B diffusion in bulk hcp Ru was studied in DFT-PBEsol (remark: the same calculation in r2SCAN missed its lab check), where its overall diffusion activation energy (migration plus any defect formation) equals 1.81 eV.